| Formula | Case | Functional | Remark | Lower bound of log10 of the oxidized-Co-to-SiO2 uptake-rate ratio at 150 °C | Lower bound of log10 of the oxidized-Co-to-SiO2 uptake-rate ratio at 250 °C | Lower bound of log10 of the oxidized-Co-to-SiO2 uptake-rate ratio at 350 °C | Upper limit of the common logarithm of the ratio of the uptake rate on oxidized cobalt to that on SiO2 at 150 °C | Upper limit of the common logarithm of the ratio of the uptake rate on oxidized cobalt to that on SiO2 at 250 °C | Upper limit of the common logarithm of the ratio of the uptake rate on oxidized cobalt to that on SiO2 at 350 °C |
|---|---|---|---|---|---|---|---|---|---|
| Co native-oxide model wurtzite CoO(0001) (5.7 bridging OH/nm²) vs. a-SiO2 (4.1 OH/nm²) | initial uptake of Mo(C6H6)2 with no inhibitor, precursor pressure of 10 Pa | transition-state theory on rev-vdW-DF2//r2SCAN+rVV10 (no better than guessing on published processes) | this method missed its lab check on sticking probabilities; first steps on ideal surfaces, not a film's selectivity; one patch of a glass that a learned potential made; the limits are for a further step that takes 1 s or no time; the slab has a lower form; this approach missed its lab check on selectivity; this method nearly closes the oxide's gap; uptake on SiO2 may be too low; uptake on oxidised Co may be too low | -2.4 | -1.8 | -1.4 | 1.0 | 3.6 | 5.3 |